{"formula": "GdPSeS3", "sg": "P2_1/m", "xc": "r²SCAN+rVV10", "electron effective mass parallel to the layers [mₑ]": 0.99, "me* (DOS) [mₑ]": 2.4, "NC (300 K) [cm⁻³]": 9.1e+19, "energy difference from the first conduction band to the next with the same spin [eV]": 0.20, "hole effective mass [mₑ]": 0.75, "effective mass of holes within the layers [mₑ]": 0.60}
{"formula": "KBr2F8", "sg": "C2/m", "xc": "r²SCAN+rVV10", "electron effective mass parallel to the layers [mₑ]": 14, "me* (DOS) [mₑ]": 7.0, "NC (300 K) [cm⁻³]": 4.7e+20, "energy difference from the first conduction band to the next with the same spin [eV]": 3.45, "hole effective mass [mₑ]": 2.2, "effective mass of holes within the layers [mₑ]": 5.8}
{"formula": "NaTlO", "sg": "Pmmn", "xc": "r²SCAN+rVV10", "electron effective mass parallel to the layers [mₑ]": 0.48, "me* (DOS) [mₑ]": 1.3, "NC (300 K) [cm⁻³]": 3.7e+19, "energy separation to the next conduction band [eV]": 0.00, "hole effective mass [mₑ]": 0.76, "effective mass of holes within the layers [mₑ]": 1.2}
{"formula": "KIn2TaCl8", "sg": "P-1", "xc": "r²SCAN+rVV10", "electron effective mass parallel to the layers [mₑ]": 5.2, "me* (DOS) [mₑ]": 5.5, "NC (300 K) [cm⁻³]": 3.2e+20, "energy separation to the next conduction band [eV]": 0.02, "hole effective mass [mₑ]": 1.1, "effective mass of holes within the layers [mₑ]": 0.93}
{"formula": "BiInSe3", "sg": "Cmc2_1", "xc": "r²SCAN+rVV10", "electron effective mass parallel to the layers [mₑ]": 0.29, "me* (DOS) [mₑ]": 0.54, "NC (300 K) [cm⁻³]": 1e+19, "energy separation to the next conduction band [eV]": 0.29, "hole effective mass [mₑ]": 0.64, "effective mass of holes within the layers [mₑ]": 0.50}
{"formula": "Gd3UO4Br4", "sg": "Amm2", "xc": "r²SCAN+rVV10", "electron effective mass parallel to the layers [mₑ]": 32, "me* (DOS) [mₑ]": 15, "NC (300 K) [cm⁻³]": 1.4e+21, "energy difference from the first conduction band to the next with the same spin [eV]": 0.00, "hole effective mass [mₑ]": 10, "effective mass of holes within the layers [mₑ]": 6.7}
{"formula": "CaHBr", "sg": "Cmcm", "xc": "r²SCAN+rVV10", "electron effective mass parallel to the layers [mₑ]": 0.59, "me* (DOS) [mₑ]": 2.0, "NC (300 K) [cm⁻³]": 7e+19, "energy separation to the next conduction band [eV]": 0.41, "hole effective mass [mₑ]": 5.0, "effective mass of holes within the layers [mₑ]": 3.8}
{"formula": "NaBr7", "sg": "P-1", "xc": "r²SCAN+rVV10", "electron effective mass parallel to the layers [mₑ]": 0.63, "me* (DOS) [mₑ]": 2.3, "NC (300 K) [cm⁻³]": 8.8e+19, "energy separation to the next conduction band [eV]": 0.07, "hole effective mass [mₑ]": 1.8, "effective mass of holes within the layers [mₑ]": 1.9}
{"formula": "H5As3O10", "sg": "P-1", "xc": "r²SCAN+rVV10", "electron effective mass parallel to the layers [mₑ]": 0.54, "me* (DOS) [mₑ]": 0.53, "NC (300 K) [cm⁻³]": 9.8e+18, "energy separation to the next conduction band [eV]": 2.20, "hole effective mass [mₑ]": 9.3, "effective mass of holes within the layers [mₑ]": 7.3}
{"formula": "α-MoO3", "sg": "Pnma", "xc": "r²SCAN+rVV10", "electron effective mass parallel to the layers [mₑ]": 0.73, "me* (DOS) [mₑ]": 2.6, "NC (300 K) [cm⁻³]": 1.1e+20, "energy separation to the next conduction band [eV]": 0.00, "hole effective mass [mₑ]": 1.7, "effective mass of holes within the layers [mₑ]": 1.2}
{"formula": "AgSH", "sg": "Aem2", "xc": "r²SCAN+rVV10", "electron effective mass parallel to the layers [mₑ]": 0.46, "me* (DOS) [mₑ]": 0.49, "NC (300 K) [cm⁻³]": 8.6e+18, "energy separation to the next conduction band [eV]": 0.18, "hole effective mass [mₑ]": 0.55, "effective mass of holes within the layers [mₑ]": 0.43}
{"formula": "InTaOBr2Cl2", "sg": "C2", "xc": "r²SCAN+rVV10", "electron effective mass parallel to the layers [mₑ]": 0.56, "me* (DOS) [mₑ]": 2.6, "NC (300 K) [cm⁻³]": 1e+20, "energy separation to the next conduction band [eV]": 2.20, "hole effective mass [mₑ]": 0.95, "effective mass of holes within the layers [mₑ]": 0.65}
{"formula": "KH2SCl", "sg": "Pmma", "xc": "r²SCAN+rVV10", "electron effective mass parallel to the layers [mₑ]": 0.50, "me* (DOS) [mₑ]": 0.48, "NC (300 K) [cm⁻³]": 8.4e+18, "energy separation to the next conduction band [eV]": 1.08, "hole effective mass [mₑ]": 2.5, "effective mass of holes within the layers [mₑ]": 1.9}
{"formula": "Cd2Cl3F", "sg": "C2/m", "xc": "r²SCAN+rVV10", "electron effective mass parallel to the layers [mₑ]": 0.42, "me* (DOS) [mₑ]": 0.43, "NC (300 K) [cm⁻³]": 7.1e+18, "energy separation to the next conduction band [eV]": 1.19, "hole effective mass [mₑ]": 3.5, "effective mass of holes within the layers [mₑ]": 3.6}
{"formula": "C13H12Cl2N4OPb", "sg": "P-1", "xc": "r²SCAN+rVV10", "electron effective mass parallel to the layers [mₑ]": 2.7, "me* (DOS) [mₑ]": 4.1, "NC (300 K) [cm⁻³]": 2.1e+20, "energy separation to the next conduction band [eV]": 0.06, "hole effective mass [mₑ]": 4.5, "effective mass of holes within the layers [mₑ]": 5.5}
{"formula": "Sb2Se3", "sg": "P2_1/m", "xc": "r²SCAN+rVV10", "electron effective mass parallel to the layers [mₑ]": 0.17, "me* (DOS) [mₑ]": 0.21, "NC (300 K) [cm⁻³]": 2.4e+18, "energy separation to the next conduction band [eV]": 0.46, "hole effective mass [mₑ]": 0.16, "effective mass of holes within the layers [mₑ]": 0.11}
{"formula": "ErSI", "sg": "Pmmn", "xc": "r²SCAN+rVV10", "electron effective mass parallel to the layers [mₑ]": 0.67, "me* (DOS) [mₑ]": 1.1, "NC (300 K) [cm⁻³]": 3e+19, "energy separation to the next conduction band [eV]": 0.21, "hole effective mass [mₑ]": 0.82, "effective mass of holes within the layers [mₑ]": 0.83}
{"formula": "C8H18N2O12Se2V2", "sg": "P-1", "xc": "r²SCAN+U+rVV10", "electron effective mass parallel to the layers [mₑ]": 22, "me* (DOS) [mₑ]": 18, "NC (300 K) [cm⁻³]": 1.9e+21, "energy difference from the first conduction band to the next with the same spin [eV]": 0.02, "hole effective mass [mₑ]": 17, "effective mass of holes within the layers [mₑ]": 11}
{"formula": "TiTeSe4", "sg": "C2/m", "xc": "r²SCAN+rVV10", "electron effective mass parallel to the layers [mₑ]": 0.47, "me* (DOS) [mₑ]": 2.6, "NC (300 K) [cm⁻³]": 1e+20, "energy separation to the next conduction band [eV]": 0.03, "hole effective mass [mₑ]": 0.18, "effective mass of holes within the layers [mₑ]": 0.13}
{"formula": "ZrGeSe3S", "sg": "Cmc2_1", "xc": "r²SCAN+rVV10", "electron effective mass parallel to the layers [mₑ]": 0.54, "me* (DOS) [mₑ]": 1.1, "NC (300 K) [cm⁻³]": 3.1e+19, "energy separation to the next conduction band [eV]": 0.00, "hole effective mass [mₑ]": 0.58, "effective mass of holes within the layers [mₑ]": 0.49}
{"formula": "ScPSe3S", "sg": "P-1", "xc": "r²SCAN+rVV10", "electron effective mass parallel to the layers [mₑ]": 0.68, "me* (DOS) [mₑ]": 1.6, "NC (300 K) [cm⁻³]": 5.3e+19, "energy separation to the next conduction band [eV]": 0.58, "hole effective mass [mₑ]": 1.3, "effective mass of holes within the layers [mₑ]": 1.1}
{"formula": "HgCd2Cl6", "sg": "C2/m", "xc": "r²SCAN+rVV10", "electron effective mass parallel to the layers [mₑ]": 0.47, "me* (DOS) [mₑ]": 0.46, "NC (300 K) [cm⁻³]": 7.9e+18, "energy separation to the next conduction band [eV]": 1.40, "hole effective mass [mₑ]": 1.7, "effective mass of holes within the layers [mₑ]": 1.7}
{"formula": "KFe2Br8", "sg": "C2/m", "xc": "r²SCAN+U+rVV10", "electron effective mass parallel to the layers [mₑ]": 7.8, "me* (DOS) [mₑ]": 8.6, "NC (300 K) [cm⁻³]": 6.4e+20, "energy difference from the first conduction band to the next with the same spin [eV]": 1.22, "hole effective mass [mₑ]": 2.9, "effective mass of holes within the layers [mₑ]": 18}
{"formula": "MoO2Br2", "sg": "Pmm2", "xc": "r²SCAN+rVV10", "electron effective mass parallel to the layers [mₑ]": 2.0, "me* (DOS) [mₑ]": 5.0, "NC (300 K) [cm⁻³]": 2.8e+20, "energy separation to the next conduction band [eV]": 0.51, "hole effective mass [mₑ]": 1.2, "effective mass of holes within the layers [mₑ]": 0.95}
{"formula": "C12H8CoN2O6", "sg": "C2/c", "xc": "r²SCAN+rVV10", "electron effective mass parallel to the layers [mₑ]": 5.5, "me* (DOS) [mₑ]": 7.9, "NC (300 K) [cm⁻³]": 5.6e+20, "energy difference from the first conduction band to the next with the same spin [eV]": 0.00, "density of states effective mass of holes [mₑ]": 22, "valence band effective density of states Nv at 300 K [cm⁻³]": 2.5e+21}
{"formula": "Y(OH)2Br", "sg": "P2_1/m", "xc": "r²SCAN+rVV10", "electron effective mass parallel to the layers [mₑ]": 1.4, "me* (DOS) [mₑ]": 1.2, "NC (300 K) [cm⁻³]": 3.5e+19, "energy separation to the next conduction band [eV]": 0.71, "hole effective mass [mₑ]": 1.6, "effective mass of holes within the layers [mₑ]": 1.1}
{"formula": "Mg2NiBr6", "sg": "C2/m", "xc": "r²SCAN+U+rVV10", "electron effective mass parallel to the layers [mₑ]": 3.7, "me* (DOS) [mₑ]": 10, "NC (300 K) [cm⁻³]": 8.1e+20, "energy difference from the first conduction band to the next with the same spin [eV]": 0.01, "hole effective mass [mₑ]": 1.6, "effective mass of holes within the layers [mₑ]": 1.1}
{"formula": "PtN2S2", "sg": "C2/m", "xc": "r²SCAN+rVV10", "electron effective mass parallel to the layers [mₑ]": 0.52, "me* (DOS) [mₑ]": 3.8, "NC (300 K) [cm⁻³]": 1.9e+20, "energy separation to the next conduction band [eV]": 0.58, "hole effective mass [mₑ]": 2.0, "effective mass of holes within the layers [mₑ]": 1.4}
{"formula": "ThS3", "sg": "P2_1/m", "xc": "r²SCAN+rVV10", "electron effective mass parallel to the layers [mₑ]": 0.62, "me* (DOS) [mₑ]": 2.0, "NC (300 K) [cm⁻³]": 6.9e+19, "energy separation to the next conduction band [eV]": 0.21, "hole effective mass [mₑ]": 1.6, "effective mass of holes within the layers [mₑ]": 1.1}
{"formula": "InGaS3", "sg": "C2/m", "xc": "r²SCAN+rVV10", "electron effective mass parallel to the layers [mₑ]": 0.25, "me* (DOS) [mₑ]": 0.24, "NC (300 K) [cm⁻³]": 2.9e+18, "energy separation to the next conduction band [eV]": 0.59, "hole effective mass [mₑ]": 1.8, "effective mass of holes within the layers [mₑ]": 1.5}
{"formula": "Ag2MgP2S6", "sg": "C2/c", "xc": "DFT-r2SCAN", "electron effective mass parallel to the layers [mₑ]": 0.25, "me* (DOS) [mₑ]": 0.91, "NC (300 K) [cm⁻³]": 2.2e+19, "energy separation to the next conduction band [eV]": 0.00, "hole effective mass [mₑ]": 1.4, "effective mass of holes within the layers [mₑ]": 1.0}
{"formula": "LiAuI4", "sg": "P2_1/c", "xc": "r²SCAN+rVV10", "electron effective mass parallel to the layers [mₑ]": 0.97, "me* (DOS) [mₑ]": 1.2, "NC (300 K) [cm⁻³]": 3.3e+19, "energy separation to the next conduction band [eV]": 0.58, "hole effective mass [mₑ]": 1.9, "effective mass of holes within the layers [mₑ]": 2.4}